DFT results

Crystal & Symmetry & Functional & Volume [Å³ per atom] \\
\hline
tetragonal InZnAu4La & #119 & DFT-PBEsol & 19.5 \\